Calculated properties

Cu/Cu(111), single adatom at a B-type step with alternating Cu and Sb edge atoms
functional: RPBE
remark: the same calculation in r2SCAN+rVV10 missed its lab check on barriers; the adatom is metastable, as it's lower once it enters or rearranges the surface; it may sink or react before it hops; the added element's arrangement is assumed
hopping barrier on the upper terrace: 0.084 eV
hopping barrier along the step's foot: 0.261 eV
barrier for descending the step by a hop, from its upper edge: 1.096 eV
Ehrlich-Schwoebel barrier by a hop (descent saddle less terrace saddle): 1.012 eV
barrier for descending the step by exchange, from its upper edge: 0.285 eV
Ehrlich-Schwoebel barrier by exchange (descent saddle less terrace saddle): 0.201 eV

W_4/θ-TaN(0001) with 1 ML NH occupying the next N sites, non-reacted adsorption configuration
functional: GGA-PBEsol
remark: the same calculation in r2SCAN+rVV10 missed its lab check; rests on an intact structure that is metastable against reacting with the surface; an idealized termination; the flat form isn't level
energy of the heaped or upright form less the flat-lying form: -3.69 eV

InGaZnO4 with an amorphous structure, O atom (bonded to 1 In, 1 Ga and 1 Zn; 2.80 Å from the defect) at interstitial H (charge +1; as a hydroxyl; nearest metals Zn at 2.2 Å, Ga at 2.3 Å, In at 2.4 Å, In at 2.6 Å and Zn at 2.7 Å)
functional: LAK on r2SCAN geometries
remark: such values missed their lab check; a learned potential made the glass
quadrupole coupling C_Q of ¹⁷O: 5.57 MHz

zincblende indium phosphide (F-43m), Y dopant on an In site (Y_In), N_defect = 1E+20 cm-3, zero defect charge
functional: r2SCAN + T-matrix and Boltzmann transport
remark: this method missed its lab check
lattice thermal conductivity at 300 K (with only the defect's mass change): 54.7 W/(m K)
lattice thermal conductivity at 300 K (with only the defect's force-constant change): 27.4 W/(m K)

clean (0001) facet of Ru, reaction RuO4 → RuO3* + O* at a full inhibitor layer of ethanol (bound by EtOH → C2H5O* + ½ H2; 5.7 per nm²), at a gas pressure of 10 Pa, in a 1.57 nm² simulation cell
functional: transition-state theory on rev-vdW-DF2//r2SCAN+rVV10
remark: not checked against measurements; a higher saddle may lie on the way; from a constrained structure, not a true saddle; its electronic state is in doubt; the inhibitors move aside, over an unknown barrier; with estimated vibrations
log10 of the reaction probability per collision (250 °C): 0.0

non-crystalline In-Ga oxide of metal composition In:Ga = 1:1, O atom (bonded to 2 In and 1 Ga; 3.13 Å from the defect) at an O vacancy holding one H (charge +1; as H on metal; the missing O was bonded to 3 In and 1 Ga; nearest metals Ga at 1.8 Å, In at 2.3 Å, In at 2.4 Å, Ga at 3.2 Å and In at 3.3 Å)
functional: LAK on r2SCAN geometries
remark: such values missed their lab check; a learned potential made the glass
quadrupole coupling C_Q of ¹⁷O: 5.28 MHz

Hf-terminated CuAl2-type Hf2Si(101) with a flat, clean surface, cut with its top layer 0.38 Å above the next (Si) layer, primitive surface cell
functional: r2SCAN + Boltzmann transport
remark: this method missed its lab check on pure metals
diffuseness 1 - p of electron scattering (share of drift momentum lost, 0 if specular): 0.649
added resistivity times thickness per surface of a thick film (averaged over current directions): 39.88 μΩ cm nm
added resistivity times thickness per surface of a thick film (current along [010]): 33.38 μΩ cm nm
added resistivity times thickness per surface of a thick film (current along [10-1]): 46.29 μΩ cm nm
diffuseness 1 - p of electron scattering (share of drift momentum lost, 0 if specular) (before relaxation): 0.658
added resistivity times thickness per surface of a thick film (if it were fully diffuse): 61.43 μΩ cm nm

baddeleyite-type hafnium oxide, Ti dopant on a Hf site (Ti_Hf), lowest-energy structure taken separately for each charge
functional: r²SCAN
remark: not checked against measurements
relaxation volume (charge -1, Fermi level at the valence band top): -0.8 Å³
relaxation volume (charge -1, Fermi level at the conduction band bottom): -1.7 Å³